Task: estimate the r²SCAN result for NaSbTe₂ (space group R3̄m, rhombohedral).
Answer: cell volume per atom 32 Å³/atom

Q: What does HSEsol give for Nb₃Mo₅ (space group C2, monoclinic)?
A: The cell volume per atom is 16 Å³/atom.

Task: estimate the HISS result for Sr₂CuAg (space group P4/mmm, tetragonal).
Answer: cell volume per atom 30 Å³/atom

Task: estimate the PET-MAD-S 1.6 (machine-learned potential) result for FeSi (iron monosilicide) (space group Pm3̄m, cubic) (+1% biaxial strain in the (001) plane).
Answer: cell volume per atom 10 Å³/atom

Q: What does r2SCAN+SOC give for ZnPdCu₂ (space group P4/mmm, tetragonal)?
A: The cell volume per atom is 13 Å³/atom.

Q: What does r²SCAN give for ScInBiO₂ (space group I4mm, tetragonal) (+1.2% biaxial strain in the (001) plane)?
A: The cell volume per atom is 19 Å³/atom.

Task: estimate the MACE-MPA-0 (machine-learned potential) result for Ba₄Cd₂BiAs₃ (space group Cm, monoclinic).
Answer: cell volume per atom 35 Å³/atom

Task: estimate the HSE06 result for TiNiAl (space group P6₃/mmc, hexagonal).
Answer: cell volume per atom 14 Å³/atom